DFT results

compound & system & theory & remark & result \\
\hline
V_As–H complex near the Al2O3/cation-terminated In0.5Ga0.5As(001) interface & depth 2.0 Å in In0.5Ga0.5As from interface 1, upper cation-terminated In0.5Ga0.5As(001)/Al2O3 interface & HSE06 & one site in one model; includes a wider rearrangement of the stack; not checked against measurements & binding energy (positive if bound) relative to interstitial H 7.3 Å into the In0.5Ga0.5As (Fermi level at mid-gap of In0.5Ga0.5As) 0.72 eV; binding energy (positive if bound) relative to interstitial H 7.3 Å into the In0.5Ga0.5As (Fermi level at the CBM of In0.5Ga0.5As) 1.24 eV \\
gallium nitride & Li–Si complex (Li_Ga–Si_Ga), charge +1, spin 1, about C1 symmetry, nucleus: Ga with 4 N at 1.93 to 1.95 Å, 1.95 Å from the atom with the most spin & HSE06 & - & quadrupole coupling eQVzz/h of ⁶⁹Ga 13.5 MHz; field-gradient asymmetry η 0.34; net spin on the atom (in its Voronoi cell) -0.005 electrons; net s spin on the atom (in its PAW sphere) -0.006 electrons; net p spin on the atom (in its PAW sphere) -0.009 electrons; net d spin on the atom (in its PAW sphere) 0.009 electrons \\
hydroxylated α-Al2O3(0001), with 15.3 bridging OH per nm² & ordered monolayer of the silanetriol C6H3F5O3Si (O-H* + R-Si(OH)3 → O-Si(OH)2R* + H2O, R = pentafluorophenyl), 2.56 molecules per nm², 1 per cell & rev-vdW-DF2 & not checked against measurements; the silanes aren't cross-linked & reaction energy per molecule (from the uncoated surface and the gas, negative if favourable) -0.58 eV; reaction energy per area (from the uncoated surface and the gas, negative if favourable) -1.5 eV/nm² \\
aluminum nitride & Ti–Y complex (Ti_Al–Y_Al), charge -1, spin 1, about Cs symmetry, nucleus: Al with 4 N at 1.85 to 1.92 Å, 2.87 Å from the atom with the most spin, mean of 2 alike & PBEsol on HSE06 geometries & - & quadrupole coupling eQVzz/h of ²⁷Al 1.68 MHz; net spin on the atom (in its Voronoi cell) 0.025 electrons \\